First-principles data

crystal & symmetry & system & theory & remark & N(E) within ~0.4 eV of E$_F$ [states/eV per atom] \\
\hline
TiNb & Cmmm & - & DFT-PBE & - & 1.710 \\
hexagonal PtSn & - & neutral Pt vacancy, cell size N$_{atoms}$ = 32 & TPSS & - & 0.385 \\
Cl$_8$Ta$_3$ & - & ultrathin sheet & DFT-PBEsol & doubtful: the average over energy may be far from the value at the Fermi level itself, and can even change the other way & 0.249 \\
Hf3ZrC4 & R-3m & - & DFT-PBE & - & 0.153 \\